Simulation summary

ClEuH (No. 129); PBEsol+SOC; net moment: 2.3 μB/atom
Al5Co2Ir2Ni (No. 8); r²SCAN; net moment: 0.2 μB/atom